Simulation summary

r2SCAN+rVV10 predicts that the band of the symmetric B-H stretch of BH2 bonded to B and N (2 modes per cell) at the reacting site after the step N-H* + B2H6 → N-B2H5* + H2 on (0001) face of beta-Si3N4 carrying 6.0 NH2 sites and 6.0 NH sites per nm² (1.5 nm² cell) (remark: such values missed their lab check in r2SCAN+rVV10; the product may have lower forms) has an intensity-weighted average harmonic wavenumber of 2510 1/cm, a Morse estimate of the anharmonic vibrational wave number of 2410 1/cm and an ω_harm (D in place of H) of 1813 1/cm. HSE06 at r2SCAN's lattice predicts that C on Al's site next to a vacancy of Al in α-Al2O3 (R-3c) (charge +2, C1 but nearly C3 symmetry, local vibrational mode: the 3rd highest of 3, mostly of atoms other than the defect's C) (remark: its lab check passed, but had no case like this; the ground state's spin is unsure) has a harmonic wavenumber ν̃ of 1120 1/cm. rev-vdW-DF2 predicts that the band of the rock of CH3 bonded to C (mixed with the bend of CH bonded to two C and N; the 4th highest in wavenumber of 8 such; 2 modes per cell) at the reacting site after the step SiH3(NiPr2) → SiH3* + NiPr2* on pristine Mo(110) slab (1.1 nm² cell) (remark: such values missed their lab check in r2SCAN+rVV10; the product may have lower forms) has an intensity-weighted average harmonic wavenumber of 856 1/cm. r2SCAN+rVV10 predicts that the band of the rock of CH3 bonded to Si (the 3rd highest in wavenumber of 3 such; one mode per cell) at the reacting site before the step O-SiMe3* + ZnEt2 → O-ZnEt* + SiMe3Et (earlier: SiMe3(NMe2) binds at O-H and loses NMe2 as HNMe2) on low-cristobalite SiO2(101) (single-silanol coverage: 4.9 nm⁻²) (1.6 nm² cell) (remark: such values missed their lab check in r2SCAN+rVV10; less sure, as it couples to atoms that were held) has a band position (harmonic approximation) of 665 1/cm and an ω_harm (D in place of H) of 501 1/cm.